[PET-OMAD-S (machine-learned potential)] ScInAl2N4 (space group P2/m): lowest zone-centre optic mode frequency (negative when imaginary) = 150.4 1/cm, average lattice thermal conductivity at 300 K = 13.20 W/m-K, isotropic average of the lattice thermal conductivity tensor at 300 K in the absence of isotopic disorder = 13.21 W/m-K